Within r²SCAN, Au(Mn) in manganese aluminum (MnAl) in Pm-3m (1 out of 16) is found to have a lattice parameter along the a axis of 3.041 Å, an average distance from the impurity site to the 8 nearest atoms of 2.672 Å and an atomic volume change ΔΩ/Ω0 of 0.961 %. Within r²SCAN, LaPdAuAg in R3m is found to have a lattice parameter along the a axis of 4.651 Å, a lattice parameter c of 14.29 Å, a density of 10.24 g/cm^3, an average nearest-neighbour interatomic distance of 2.831 Å and a shortest interatomic distance of 2.730 Å. In substituting for Ge in MgLu2Ge2 in P4/mbm (1 in 12) was studied in r²SCAN, where its lattice parameter along the a axis equals 7.143 Å, its lattice parameter c equals 4.163 Å, its average distance from the impurity site to the 9 nearest atoms equals 2.945 Å and its atomic volume change ΔΩ/Ω0 equals 1.776 %. A slab model of the (0001) surface of TaAlSi (roughly 11 angstroms thick) was studied in GGA-PBEsol, where its lattice parameter along the a axis equals 4.865 Å, its b-axis length equals 8.426 Å, its average nearest-neighbour interatomic distance equals 2.622 Å and its thickness between the outermost atoms equals 8.975 Å. Ga(Ge) in WMoGeSi3 in Cmcm (dopant: Ga, 16.7%) was studied in r²SCAN, where its lattice parameter along the a axis equals 4.569 Å, its b-axis length equals 7.920 Å, its lattice parameter c equals 9.147 Å, its average distance from the impurity site to the 10 nearest atoms equals 2.649 Å and its atomic volume change ΔΩ/Ω0 equals -0.027 %. Within r²SCAN, K3InCl6 in R-3 is found to have a lattice parameter along the a axis of 7.749 Å and a lattice parameter c of 17.82 Å. Pb(In) in LaZnIn in P63mc (1 out of 8) was studied in r²SCAN, where its lattice parameter along the a axis equals 4.784 Å, its lattice parameter c equals 7.843 Å, its average distance from the impurity site to the 3 nearest atoms equals 2.894 Å and its atomic volume change ΔΩ/Ω0 equals 0.405 %. Fr3Bi in Fm-3m was studied in r²SCAN, where its lattice parameter along the a axis equals 9.595 Å. In2GaAlAs4 in P3m1 was studied in GGA-PBEsol, where its lattice parameter along the a axis equals 4.148 Å and its lattice parameter c equals 13.69 Å. Within GGA-PBEsol, NiV2S4 in C2/m is found to have a lattice parameter along the a axis of 11.94 Å, a b-axis length of 3.174 Å, a lattice parameter c of 5.756 Å, a density of 4.882 g/cm^3, an average nearest-neighbour interatomic distance of 2.296 Å and a lattice parameter β (conventional cell) of 115.7 degrees. Within GGA-PBEsol, O(F) in SrPdF6 in R-3m (1 out of 24) is found to have a lattice parameter along the a axis of 7.236 Å, a lattice parameter c of 6.895 Å, a mean shortest interatomic distance from the doping site of 1.843 Å and an atomic volume change ΔΩ/Ω0 of -0.092 %. Within HSE06, Sc15SnO24 in C2 is found to have a lattice parameter along the a axis of 13.94 Å, a b-axis length of 9.873 Å and a lattice parameter c of 9.866 Å. Within r²SCAN, Ge(Ga) (next to 2 N) in Ga3NAs2 in C2221 (1 out of 12) is found to have a lattice parameter along the a axis of 5.335 Å, a b-axis length of 15.54 Å, a lattice parameter c of 5.312 Å, an average distance from the impurity site to the 2 nearest atoms of 2.038 Å and an atomic volume change ΔΩ/Ω0 of 1.136 %. K substituting for Cs in CsAgCl3 in I4/mmm (1 in 6) was studied in r²SCAN, where its lattice parameter along the a axis equals 7.232 Å, its lattice parameter c equals 10.49 Å and its atomic volume change ΔΩ/Ω0 equals -1.129 %. Ru(Fe) in FeCoPt2 in Cmmm (1 out of 8) was studied in r²SCAN, where its lattice parameter along the a axis equals 5.420 Å, its b-axis length equals 7.489 Å, its lattice parameter c equals 2.708 Å, its average distance from the impurity site to the 12 nearest atoms equals 2.695 Å and its atomic volume change ΔΩ/Ω0 equals 0.568 %. Within r²SCAN, Bi(Sb) in Ga4GeSb2Te in I-42m (1 out of 10) is found to have a lattice parameter along the a axis of 6.058 Å, a lattice parameter c of 12.13 Å, an average distance from the impurity site to the 4 nearest atoms of 2.708 Å and an atomic volume change ΔΩ/Ω0 of 0.532 %. TiAlV2C4 in P-1 was studied in r²SCAN, where its lattice parameter along the a axis equals 2.961 Å, its b-axis length equals 5.123 Å and its lattice parameter c equals 5.194 Å. Within r²SCAN, Au2Bi3 in P63/mmc is found to have a lattice parameter along the a axis of 4.844 Å and a lattice parameter c of 13.51 Å. Within r²SCAN, Si(Ge) in Zr2Fe3Ge in P63/mmc (1 out of 6) is found to have a lattice parameter along the a axis of 5.011 Å, a lattice parameter c of 8.289 Å, an average distance from the impurity site to the 6 nearest atoms of 2.521 Å and an atomic volume change ΔΩ/Ω0 of -0.529 %. Li(Sn) in cubic stannous telluride (1 out of 16) was studied in r²SCAN, where its lattice parameter along the a axis equals 6.332 Å, its average distance from the impurity site to the 6 nearest atoms equals 3.126 Å and its atomic volume change ΔΩ/Ω0 equals -1.783 %. In3PAs2 in Cm was studied in r²SCAN, where its lattice parameter along the a axis equals 15.83 Å, its b-axis length equals 4.265 Å and its lattice parameter c equals 10.18 Å. YV2Al4 in I4/mmm was studied in r²SCAN, where its lattice parameter along the a axis equals 6.718 Å, its lattice parameter c equals 5.181 Å, its density equals 4.242 g/cm^3, its average nearest-neighbour interatomic distance equals 2.659 Å and its shortest interatomic distance equals 2.590 Å. ordered InP0.5As0.5 in Cc was studied in r²SCAN, where its lattice parameter along the a axis equals 14.71 Å, its b-axis length equals 8.495 Å and its lattice parameter c equals 7.355 Å. Within GGA-PBEsol, lead monosulfide (PbS) in P63/mmc is found to have a lattice parameter along the a axis of 4.059 Å, a lattice parameter c of 7.271 Å, a density of 7.661 g/cm^3, an average nearest-neighbour interatomic distance of 2.966 Å and a shortest interatomic distance of 2.966 Å. When PbS (cubic, Fm-3m) is measured, the density is 7.6 g/cm³ (298 K).